DFT results

* Cu1 Sr2 in Pnma, (010) face, 4.3 Å film: HISS E_vac − EF 2.54 eV
* Sr2 Zn3 in Cmce, (110) face, 9.9 Å film: hybrid DFT (HSE06) E_vac − EF 2.66 eV
* Ag3 Ir1 Y4 in P4/mmm, (110) face, 12.4 Å film: MVS E_vac − EF 3.41 eV
* Al6 Cu1 La2 Si4 in R-3m, (10-11) face, 7.2 Å film: HSEsol E_vac − EF 3.56 eV